Computed values

r²SCAN run on La2O2Te (P-3m1) finished: mass per unit volume = 6.41 g/cc, cohesive energy = 6.35 eV atom⁻¹
r²SCAN+rVV10 run on HfZrSiCl2 (P3m1) finished: mass per unit volume = 5.65 g/cc, energy relative to the most stable decomposition products = 158 meV per atom, cohesive energy = 5.44 eV atom⁻¹, electronic density of states at the Fermi level N(E_F) = 0.36 per eV per atom
r²SCAN+rVV10 run on TlCl (Cmcm, orthorhombic) finished: mass per unit volume = 6.78 g/cc, energy relative to the most stable decomposition products = 14 meV per atom, cohesive energy = 3.03 eV atom⁻¹; vs experiment: TlCl (CsCl type, Pm-3m): density = 7.018 g/cm³ (298 K, X-ray density); TlCl (Pm-3m): cohesive energy = 2.6 eV per atom
r²SCAN run on Na2Si2O5 (R32, rhombohedral) finished: mass per unit volume = 2.37 g/cc, energy relative to the most stable decomposition products = 67 meV per atom, cohesive energy = 5.52 eV atom⁻¹; vs experiment: Na2Si2O5 (phase not stated): density = 2.496 g/cm³
r²SCAN run on ZrReTc (Imma) finished: mass per unit volume = 12.08 g/cc, energy relative to the most stable decomposition products = 30 meV per atom, cohesive energy = 6.85 eV atom⁻¹, electronic density of states at the Fermi level N(E_F) = 1.07 per eV per atom
r²SCAN run on LiIrBe2 (Fm-3m, cubic) finished: mass per unit volume = 8.81 g/cc, energy relative to the most stable decomposition products = 67 meV per atom, cohesive energy = 4.47 eV atom⁻¹, electronic density of states at the Fermi level N(E_F) = 0.23 per eV per atom
r²SCAN+rVV10 run on PbReO4I (P3m1, trigonal) finished: mass per unit volume = 7.23 g/cc, energy relative to the most stable decomposition products = 11 meV per atom, cohesive energy = 4.95 eV atom⁻¹
optB86b-vdW run on WOBr2 (C2/m) finished: mass per unit volume = 6.90 g/cc, energy relative to the most stable decomposition products = -4 meV per atom, electronic density of states at the Fermi level N(E_F) = 0.31 per eV per atom; vs experiment: WOBr2 (phase not stated): density = 6.13 g/cm³
r²SCAN run on AgReO4 (P4_2/m, tetragonal) finished: mass per unit volume = 4.00 g/cc, cohesive energy = 4.95 eV atom⁻¹; vs experiment: AgReO4 (I41/a): density = 6.96 g/cm³
r²SCAN run on Pd2Cd2In (P4/mbm, tetragonal) finished: mass per unit volume = 9.66 g/cc, energy relative to the most stable decomposition products = 47 meV per atom, cohesive energy = 2.95 eV atom⁻¹, electronic density of states at the Fermi level N(E_F) = 0.33 per eV per atom
r²SCAN run on normal spinel Mg2TiO4 finished: mass per unit volume = 3.62 g/cc, energy relative to the most stable decomposition products = 0 meV per atom, cohesive energy = 5.95 eV atom⁻¹; vs experiment: density = 3.53 g/cm³ (298 K)
rev-vdW-DF2 run on 4H-PbI2 finished: mass per unit volume = 6.00 g/cc, energy relative to the most stable decomposition products = -634 meV per atom; vs experiment: PbI2 (P-3m1): density = 6.16 g/cm³ (specific gravity)
r²SCAN run on RbLiO (P6_3/mmc, hexagonal) finished: mass per unit volume = 3.92 g/cc, energy relative to the most stable decomposition products = 122 meV per atom, cohesive energy = 3.12 eV atom⁻¹
r²SCAN+rVV10 run on Li5Ir2PdPt2 (P-6m2, hexagonal) finished: mass per unit volume = 11.45 g/cc, energy relative to the most stable decomposition products = 21 meV per atom, cohesive energy = 4.38 eV atom⁻¹, electronic density of states at the Fermi level N(E_F) = 0.44 per eV per atom
r²SCAN+rVV10 run on Cs2HgO (R3m) finished: mass per unit volume = 6.10 g/cc, energy relative to the most stable decomposition products = 77 meV per atom, cohesive energy = 2.14 eV atom⁻¹
r²SCAN run on Ni5Be3Si4 (R3m, rhombohedral) finished: mass per unit volume = 5.53 g/cc, energy relative to the most stable decomposition products = 9 meV per atom, cohesive energy = 4.90 eV atom⁻¹, electronic density of states at the Fermi level N(E_F) = 0.29 per eV per atom
r²SCAN+rVV10 run on Rb2HgTe2 (Ibam, orthorhombic) finished: mass per unit volume = 5.08 g/cc, energy relative to the most stable decomposition products = -36 meV per atom, cohesive energy = 2.39 eV atom⁻¹
r²SCAN+rVV10 run on Ca2SnAsBr5 (P3m1) finished: mass per unit volume = 3.87 g/cc, energy relative to the most stable decomposition products = 43 meV per atom, cohesive energy = 3.68 eV atom⁻¹
PBEsol run on Ru2P (Fm-3m, cubic) finished: mass per unit volume = 9.36 g/cc, electronic density of states at the Fermi level N(E_F) = 1.19 per eV per atom; vs experiment: Ru2P (Pnma): density = 9.855 g/cm³ (x-ray)
r²SCAN run on Cs2AgBiCl6 double perovskite finished: mass per unit volume = 4.17 g/cc, energy relative to the most stable decomposition products = -18 meV per atom, cohesive energy = 3.02 eV atom⁻¹
r²SCAN run on RaAu (Cmcm, orthorhombic) finished: mass per unit volume = 9.65 g/cc, energy relative to the most stable decomposition products = -23 meV per atom, cohesive energy = 3.15 eV atom⁻¹, electronic density of states at the Fermi level N(E_F) = 0.62 per eV per atom
r²SCAN run on LiSbF6 (R-3, rhombohedral) finished: mass per unit volume = 3.96 g/cc, energy relative to the most stable decomposition products = -151 meV per atom, cohesive energy = 3.92 eV atom⁻¹
r²SCAN run on NaCaBN2 (I4mm, tetragonal) finished: mass per unit volume = 2.52 g/cc, cohesive energy = 4.86 eV atom⁻¹
r²SCAN+rVV10 run on In2TeSe4 (I4/m, tetragonal) finished: mass per unit volume = 5.61 g/cc, energy relative to the most stable decomposition products = -2 meV per atom, cohesive energy = 3.15 eV atom⁻¹
PBE run on Rb3HfAsS2 (Cm, monoclinic) finished: mass per unit volume = 3.97 g/cc, energy relative to the most stable decomposition products = 53 meV per atom, cohesive energy = 3.54 eV atom⁻¹
r²SCAN run on Co2ZnSi (Fm-3m, cubic) finished: mass per unit volume = 8.11 g/cc, cohesive energy = 4.14 eV atom⁻¹, electronic density of states at the Fermi level N(E_F) = 0.299 per eV per atom
r²SCAN run on Ba2Pd4Sb2Se (P-3m1, trigonal) finished: mass per unit volume = 7.49 g/cc, energy relative to the most stable decomposition products = 38 meV per atom, cohesive energy = 4.17 eV atom⁻¹, electronic density of states at the Fermi level N(E_F) = 0.40 per eV per atom
r²SCAN run on CdZnTe2 (P-4m2, tetragonal) finished: mass per unit volume = 5.66 g/cc, energy relative to the most stable decomposition products = 13 meV per atom, cohesive energy = 2.33 eV atom⁻¹
r²SCAN run on ScRuP (Pnma, orthorhombic) finished: mass per unit volume = 6.51 g/cc, energy relative to the most stable decomposition products = 57 meV per atom, cohesive energy = 5.80 eV atom⁻¹, electronic density of states at the Fermi level N(E_F) = 0.33 per eV per atom
r²SCAN+rVV10 run on CrAsS (Pmn2_1, orthorhombic) finished: mass per unit volume = 4.97 g/cc, energy relative to the most stable decomposition products = 81 meV per atom, cohesive energy = 3.90 eV atom⁻¹
r²SCAN run on CaSO4 (I4_1/a, tetragonal) finished: mass per unit volume = 3.31 g/cc, cohesive energy = 5.07 eV atom⁻¹; vs experiment: CaSO4 (Cmcm): cohesive energy = 2887.8 kJ/mol, or 4.9883 eV per atom (298 K, standard enthalpy of atomisation); CaSO4 (anhydrite, Cmcm): density = 2.98 g/cm³
r²SCAN run on beta-MoGe2 finished: mass per unit volume = 8.88 g/cc, energy relative to the most stable decomposition products = 47 meV per atom, cohesive energy = 4.56 eV atom⁻¹, electronic density of states at the Fermi level N(E_F) = 0.12 per eV per atom; vs experiment: density = 8.91 g/cm³ (β, MoSi2 type, calculated from X-ray cell)